Mo₃TaS₈ [P-6m2] by PET-MAD-S 1.6 (machine-learned potential) (remark: doubtful: it includes the strain energy of another functional's geometry) → E_f -1.04 eV atom⁻¹
Sb₂Te [P4/nmm] by DFT-LDA → average DOS within approximately ±0.2 eV of the Fermi level 0.508 states/eV per atom